Simulation summary

With HSE06, we obtain for tetragonal NiCo₄ (I4/m) (remark: doubtful: the cell isn't fully relaxed) a density of electronic states g(E) within roughly 0.4 eV on either side of the Fermi level of 0.400 states/eV per atom, a DOS spin polarization near E_F of -48.67 % and a highest spin moment of any atom of 2.071 Bohr magnetons.
Calculations on monoclinic PbSn₃Zn₂Ba₃ (Cm) with PET-OMAD-S (machine-learned potential) yield a compression modulus of 34 GPa.
Calculations on Ba incorporated on the Rb sublattice (Ba_Rb) in trigonal GaRbPH (P3m1) (1 out of 9) with HSE06 yield a theoretical widest gap in the density of states around E_F of 2.115 eV and a theoretical energy gap between occupied and unoccupied states of 0.000 eV.
With vdW-DF2, we obtain for monoclinic Mg₆Si₂SO (C2/m) (remark: doubtful: it relaxed to a cell whose proportions differ from the given one's by over 8%) a mixing enthalpy with respect to Imma Mg₃SiO and Imma Mg₃SiS of 31.71 meV atom⁻¹.
With r2SCAN, we obtain for tetragonal NiCoMn₂ (I4̄m2) (remark: doubtful: it relaxed to a cell whose proportions differ from the given one's by over 8%) a ΔH_f of -0.03 eV/atom.
Calculations on tetragonal Pb₂BeMgAs₄ (I4̄) with PBEsol yield a single-crystal elastic constant C44 of 31.46 GPa, a frequency of the highest optical mode at Γ in the computed cell of 505.9 cm⁻¹, a Poisson's ratio (Voigt–Reuss–Hill average) of 0.307, a polycrystalline longitudinal elastic wave velocity v_l of 3.738 km/s, a transverse sound velocity v_t of the polycrystalline aggregate of 1.974 km/s and a Debye temperature derived from elastic moduli of 222.4 K.
Calculations on the (101̄0) surface of hexagonal Ni₅Si (P6̄2m) (11.0 Å thick film) with PBEsol yield a theoretical energy gap of 0.00 eV.
Calculations on orthorhombic GaRh₃ (Pmmn) with PBEsol yield an average volume per atom of 13.6 Å³ per atom.